Simulation summary

rhombohedral Fe$_3$CrO$_6$ (space group No. 146) | r2SCAN+U | maximum magnetic moment on an individual atom: 3.92 μB | net magnetization: 0.00 T | E(lowest non-FM order) − E(FM): -197 meV per magnetic atom